Calculated properties

crystal, case, functional, remark, surface formation energy [J/m^2]
zinc blende CdTe(110) slab, 7.0 Å film, RPBE, doubtful: it includes the strain energy of another functional's geometry, 0.14